First-principles data

K₂CaSnO₄ (space group P2/m, monoclinic) by r2SCAN → E_f -2.14 eV/atom
SrTi₂Bi₂O (space group P4/mmm, tetragonal) by r2SCAN → maximum magnetic moment on an individual atom 0.53 μ_B, spontaneous magnetization 0.00 T, magnitude of the spin polarisation P at the Fermi energy 0.0 %, E(lowest non-FM order) − E(FM) -24 meV per magnetic atom